Calculated properties

Formula; Symmetry; System; Theory; Remark; ΔE_f [eV]
InGa4Al3N8; Pm, no. 6; Ga_In^0 center, 64-atom supercell, referenced to the pure elements; optB88-vdW; doubtful: it includes the strain energy of another functional's geometry; -1.95
HfNb5C4; P-1, no. 2; V_C^0 center (next to 2 Hf and 4 Nb), 30-atom supercell, referenced to the pure elements; DFT-PBEsol; doubtful: it relaxed to a cell whose proportions differ from the given one's by over 8%; 1.77
Pt5SSe4Te5; P3m1; neutral Se vacancy (site 2 of 4), 45-atom cell, from the pure elements; hybrid DFT (HSE06); doubtful: it includes the strain energy of another functional's geometry; 0.89
SrY3In4; P4/mmm, no. 123; V_In^0 center, 32-atom supercell, referenced to the pure elements; hybrid DFT (HSE06); doubtful: it includes the strain energy of another functional's geometry; 1.32
SnGe12Si3; Pm, no. 6; V_Si^0 center (site 3 of 3), 32-atom supercell, referenced to the pure elements; DFT (r2SCAN); -; 1.49
Sc3Cu4Sn2; P31m, no. 157; V_Cu^0 center (6-fold site), 27-atom supercell, referenced to the pure elements; hybrid DFT (HSE06); doubtful: it includes the strain energy of another functional's geometry; 1.51
AgGa3Al; P63mc, no. 186; V_Ga^0 center (next to 3 Ag and 9 Ga), 40-atom supercell, referenced to the pure elements; SevenNet-l3i5 (machine-learned potential); -; 0.12
Ti4SbN2S; P-6m2, no. 187; V_Sb^0 center, 32-atom supercell, referenced to the pure elements; hybrid DFT (HSE06); doubtful: it includes the strain energy of another functional's geometry; 1.55
Ba2PbB6O12; R-3, no. 148; V_Ba^0 center, 42-atom supercell, referenced to the pure elements; LAK; doubtful: it includes the strain energy of another functional's geometry; 9.00
Ti8C3N4; C2/m, no. 12; V_Ti^0 center (next to 3 C and 2 N), 30-atom supercell, referenced to the pure elements; DFT (LDA); doubtful: it includes the strain energy of another functional's geometry; 6.04
BaZn2Al; R-3m, no. 166; Al_Zn^0 center, 32-atom supercell, referenced to the pure elements; hybrid DFT (HSE06); doubtful: it includes the strain energy of another functional's geometry; 0.06
Pt5SiBi; P4/mmm; neutral Pt vacancy (11-fold site), 28-atom cell, from the pure elements; PET-MAD-S 1.6 (machine-learned potential); -; 1.01
Ba2NiTe4O10Cl2; P-1, no. 2; V_Te^0 center (3-fold site), 38-atom supercell, referenced to the pure elements; DFT-PBEsol; -; 5.34
NbWS4; R3m, no. 160; W_Nb^0 center (site 2 of 2), 36-atom supercell, referenced to the pure elements; DFT (r2SCAN); doubtful: it includes the strain energy of another functional's geometry; 0.72
ZrTaNb4N6; P3m1, no. 156; V_Nb^0 center (site 3 of 4), 48-atom supercell, referenced to the pure elements; hybrid DFT (HSE06); doubtful: it includes the strain energy of another functional's geometry; 3.07
RhPtSi; F-43m, no. 216; V_Si^0 center, 48-atom supercell, referenced to the pure elements; revTPSS; doubtful: it includes the strain energy of another functional's geometry; 5.11
Hf6C5O; C2/m, no. 12; V_Hf^0 center (site 1 of 2), 36-atom supercell, referenced to the pure elements; DFT-PBEsol; -; 7.04
AgIn2Sn2; I4mm, no. 107; V_In^0 center (next to 4 Ag, 4 In and 4 Sn), 25-atom supercell, referenced to the pure elements; DFT (r2SCAN); -; 0.19
Ti4CrCN4; R-3m, no. 166; V_C^0 center, 40-atom supercell, referenced to the pure elements; MACE-MPA-0 (machine-learned potential); -; 1.26
In6Ga2Se7S; P3m1; neutral S-on-Ga antisite (next to 1 In and 3 S), 48-atom cell, from the pure elements; r2SCAN+D3(BJ); -; 1.82
Cu4Hf3Sn4; I-42m; neutral Hf vacancy (site 2 of 2), 33-atom cell, from the pure elements; mBEEF; doubtful: it includes the strain energy of another functional's geometry; 2.83
MgIrCu2; P4/mmm, no. 123; O_i^0 center, 32-atom supercell, referenced to the pure elements; MACE-MPA-0 (machine-learned potential); -; -0.56
In4Ga4Se5Te3; Pm, no. 6; Ga_In^0 center (site 1 of 4), 32-atom supercell, referenced to the pure elements; PET-OMat-S+D3(BJ) (machine-learned potential); -; -0.09
ScPdZn4; F-43m, no. 216; H_i^0 center, 24-atom supercell, referenced to the pure elements; DFT-PBEsol; -; 0.61